DFT results

Task: estimate the r2SCAN result for a neutral yttrium vacancy defect (3-fold site) in yttrium selenide (Y3Se2) (R-3m) (35-atom cell).
Answer: average outward breathing displacement of the defect's nearest neighbours -0.029 Å and largest atomic shift in the host crystal 0.117 Å

Task: estimate the HSE12 result for B-V2O5 (C2/c).
Answer: calculated largest Eg near the Fermi energy 3.267 eV and calculated E_LUMO − E_HOMO 3.267 eV
As measured, V2O5 (Pmmn) has a band gap of 2.3 eV.

Task: estimate the r2SCAN+D3(BJ) result for Bi substituting for Sn in SnTiNb2S8 (C2) (1 in 4).
Answer: ΔE_sub 0.65 eV

Task: estimate the r2SCAN result for the (11-20) surface plane of CoNi3 intermetallic (R-3m) (7.3 Å film).
Answer: specific surface energy 2.53 J/m2

Q: What does HSE06 give for Hf substituting for Ti in Gd2Ti2O7 (Fd-3m) (1 in 8) (remark: doubtful: the cells may differ in a second way, such as a distortion that only some of them made, so their differences needn't come from the stated change)?
A: The calculated largest Eg near the Fermi energy is 4.574 eV and the calculated E_LUMO − E_HOMO is 4.574 eV.
When undoped Gd2Ti2O7 (cubic pyrochlore, Fd-3m) is measured, the band gap is 3.5 eV.

Q: What does r2SCAN-L give for BaSr4Ca8 intermetallic (C2/m) (remark: doubtful: it includes the strain energy of another functional's geometry)?
A: The formation energy is 0.03 eV atom⁻¹.

Task: estimate the r2SCAN result for As substituting for Si in Sc6PdSi2 (P31m) (1 in 6) (remark: doubtful: the cells may differ in a second way, such as a distortion that only some of them made, so their differences needn't come from the stated change).
Answer: electronic DOS in a window of about ±0.4 eV centered on the Fermi energy 1.098 states/eV per atom

Task: estimate the HISS result for a (100) slab of calcium iridium phosphide (CaIrP) (about 8 Å thick (on the ordered crystal's own axes), with Ba for the outermost Ca) (remark: doubtful).
Answer: work function 2.94 eV

Q: What does SevenNet-l3i5 (machine-learned potential) give for a tantalum atom occupying a titanium lattice site in titanium silicide (TiSi2) (P3212) (1 in 9)?
A: The ΔE_sub is 0.30 eV.

Task: estimate the vdW-DF-cx result for Lu3Te2SeH3 (R32).
Answer: shear modulus (VRH average) 61.88 GPa, Hill-averaged Young's modulus 148.4 GPa, ω_max(Γ) of the simulation cell 1042 1/cm, Poisson's ratio (Hill) 0.199, polycrystalline longitudinal sound velocity 4.215 km/s and speed of sound (shear waves, polycrystal) 2.584 km/s

Q: What does PBEsol give for the (100) surface plane of scandium gold oxide (Sc3AuO6) (P-1) (9.6 Å film)?
A: The electron affinity is 3.65 eV.

Q: What does r2SCAN+rVV10 give for a rhodium atom occupying a tantalum lattice site in 2H-TaS2 (1 in 8)?
A: The ΔE_sub is 1.74 eV.

Task: estimate the PET-OMat-S+D3(BJ) (machine-learned potential) result for a niobium atom occupying a zirconium lattice site (site 1 of 2) in ordered Ba0.25Sr0.75ZrO3 (Pm) (1 in 8).
Answer: ΔE_sub 2.71 eV

Task: estimate the EAM (force field) result for the (101) surface plane of Ti5CuAl4 intermetallic (P4/mmm) (5.5 Å film).
Answer: specific surface energy 1.31 J/m2

Task: estimate the PBEsol result for neutral antisite sulfur on the arsenic sublattice (site 1 of 2) in Sc4As3S (Cmmm) (32-atom cell).
Answer: electronic DOS in a window of about ±0.4 eV centered on the Fermi energy 0.293 states/eV per atom

Task: estimate the r2SCAN result for the (10-11) surface plane of Co2PdNi2 intermetallic (R-3m) (8.8 Å film).
Answer: specific surface energy 2.11 J/m2

Task: estimate the HISS result for the (010) surface plane of lanthanum cobalt nitride (LaCoN3) (C2/m) (8.0 Å film).
Answer: calculated smallest valence-to-conduction band gap at the same k-point 1.544 eV

Task: estimate the r2SCAN+SOC result for a neutral germanium vacancy defect in Sc4GeAsTe2 (P2/m) (32-atom cell).
Answer: electronic DOS in a window of about ±0.4 eV centered on the Fermi energy 0.426 states/eV per atom

Q: What does SG4 give for the (100) surface of Pd7In (I4/mmm) (7.8 Å film)?
A: The work function is 4.82 eV.

Task: estimate the HSE06 result for a free-standing 2D crystal of W2SnS5Te (Cm) (1 layer).
Answer: calculated smallest valence-to-conduction band gap at the same k-point 0.987 eV

Q: What does MACE-MPA-0 (machine-learned potential) give for AlGa3Se3S2 (Cm)?
A: The ω_max(Γ) of the simulation cell is 316.5 1/cm and the energy of mixing ΔE_mix (reference states: Al4Se3S2 and Ga4Se3S2, both in space group C2/m) is -31.13 meV per atom.

Q: What does mBEEF give for a neutral scandium vacancy defect (next to 1 Au, 3 S and 2 Se) in Sc4AuSeS2 (P2/m) (32-atom cell, from the pure elements) (remark: doubtful: it includes the strain energy of another functional's geometry)?
A: The defect formation enthalpy ΔHf is 1.27 eV.

Task: estimate the r2SCAN result for Li substituting for Pd (site 2 of 2) in WPd3 (I4/mmm) (16.7% Li).
Answer: cell length a 3.793 Å, unit-cell parameter c 8.135 Å, average nearest-neighbor distance at the 12-coordinate dopant site 2.746 Å and atomic volume change ΔΩ/Ω0 -1.359 %

Task: estimate the r2SCAN result for neutral antisite palladium on the vanadium sublattice in V2PdCu intermetallic (P4/mmm) (32-atom cell).
Answer: average outward breathing displacement of the defect's nearest neighbours 0.029 Å and largest atomic shift in the host crystal 0.073 Å